Computed values

Calculations on CsK2Cr3Te6 (space group C2/m) with vdW-DF-cx yield a theoretical band gap of 0.35 eV.
With EV93, we obtain for Fe5PtPd4 intermetallic (space group #123) a density of states within about 0.4 eV of the Fermi level of 0.669 states/eV per atom, a spin polarisation near the Fermi level of -58.19 % and a largest spin moment on one atom of 2.991 μB.
Calculations on Si at the Ga position (8-fold site) in Au8Ga3Sn2 intermetallic (space group #12) (1 in 6) with GGA-PBEsol yield a substitution energy of 0.51 eV.
Calculations on Si4C3Ge (space group #31) with HSE yield a density of states within about 0.4 eV of the Fermi level of 0.102 states/eV per atom.
Calculations on Ti at the In position (site 2 of 5) in In5GaAs2Sb4 (space group #8) (1 in 15) with HSE (remark: doubtful: a hybrid seldom loses a moment, so this one has probably kept a false state from its start) yield a theoretical widest gap near the Fermi level of 0.473 eV, a theoretical gap between filled and empty levels of 0.000 eV, a net spin moment of the cell of 0.000 μB and a largest spin moment on one atom of 0.000 μB.
Calculations on strontium hexafluorogermanate(11-20) (space group #166) (7.1 Å film) with GGA-PBEsol yield an electron affinity of 3.65 eV.
Calculations on Co substituting for Fe in rhombohedral BiFeO3 (space group R3c) (1 in 6) with B3LYP (remark: doubtful) yield a theoretical widest gap near the Fermi level of 2.369 eV and a theoretical gap between filled and empty levels of 2.369 eV.
Calculations on calcium copper platinum germanide (Ca2Cu4PtGe3) (space group #115) with MS1 yield a density of states within about 0.4 eV of the Fermi level of 0.374 states/eV per atom.
With r2SCAN+rVV10, we obtain for the (001) surface of NbSi (space group P213) (10.0 Å film) a surface energy of 2.25 J/m2.
Calculations on a (001) slab of cesium iodide (CsI4) (space group #14) (5.1 Å film) with r²SCAN yield a surface energy of 0.07 J/m2.
With SevenNet-0 (machine-learned potential), we obtain for sodium lithium zinc selenide (NaLiZnSe2) (space group #12) a volume of 22.8 Å³/atom.
Calculations on Se substituting for O (4-fold site) in La2MoO6 (space group I41/acd) (1 in 24) with r²SCAN yield a lattice constant a of 5.915 Å, a lattice constant c of 32.85 Å, a mean distance from the doped site to its 4 nearest neighbours of 2.884 Å and a change in volume per atom of 6.122 %.
Calculations on a neutral La self-interstitial in LaPt3Al2 intermetallic (space group #63) (24-atom cell) with HSE yield a density of states within about 0.4 eV of the Fermi level of 0.363 states/eV per atom.
Calculations on a neutral Si vacancy (9-fold site) in hafnium copper silicide (Hf3Cu4Si4) (space group #12) (33-atom cell) with HSE yield a density of states within about 0.4 eV of the Fermi level of 0.298 states/eV per atom.
Calculations on Se at the As position (site 6 of 6) in Ga8PAs6Sb (space group #6) (1 in 12) with LDA yield a theoretical gap between filled and empty levels of 0.000 eV.
With rVV10, we obtain for a neutral Hf vacancy (site 2 of 4) in Hf4ZrSe8Te2 (space group #156) (45-atom cell) a density of states within about 0.4 eV of the Fermi level of 0.195 states/eV per atom.